Simulation summary

Ag-Au compound Ag5Au [P-62m, no. 189] / DFT (r2SCAN) / ħω_p (intraband, unscreened): 8.22 eV / minimum principal-axis bare plasma energy ħω_p,min: 8.16 eV / −ε1/ε2 at 633 nm: 5.0 / solar-weighted absorptance of an optically thick sample: 12 % / luminous transmittance of a 10 nm thick film: 54 % / width of the hyperbolic frequency range: 0.00 eV